Computed values

According to r2SCAN+U, the (1-13) surface of ZrTi2O6 in P1 has a surface energy of 1.20 J/m².
According to DFT-r2SCAN, a SrBe3O4(10-11) slab in P-62c, no. 190 has a surface energy of 1.32 J/m².